K2SCl4IBr [I4] by PBEsol => ΔH_f -1.00 eV atom⁻¹
Cd2MgSTe2 [P3m1] by PET-OMat-S (machine-learned potential) => ΔH_f -0.63 eV atom⁻¹
BaSr [Cmmm] by r²SCAN+D3(BJ) => ΔH_f 0.00 eV atom⁻¹
ZnHgSTe [Pmm2] by PET-OMAD-S (machine-learned potential) => ΔH_f -0.36 eV atom⁻¹